Computed values

Compound; Case; Theory; Remark; Result
indium phosphide InP; substitutional Se on the P site neighboring substitutional Be on the In site (Se_{P}–Be_{In}), charge 0, atom: Se with 1 Be at 2.47 Å and 3 In at 2.71 Å, part of the defect; HSE06 ΔSCF on r2SCAN geometries; "such values missed their lab check, which had only other elements; one k-point can split like atoms by about 0.3 eV"; ΔEB(Se 3d) relative to Se_P (q = +1) -0.34 eV
zinc selenide ZnSe; Se monovacancy neighboring substitutional N on the Se site (V_{Se}–N_{Se}), charge -1, atom: Se with 4 Zn at 2.44 to 2.55 Å, 3.9 Å from the defect; r2SCAN ΔSCF; such values missed their lab check, which had only other elements; "Se 3d core-electron binding energy shift (ΔCEBE) relative to the pristine lattice -0.41 eV; initial-state contribution to the Se 3d core-level shift relative to the perfect crystal -0.39 eV; final-state term of the Se 3d CLS (referenced to the defect-free bulk) -0.02 eV"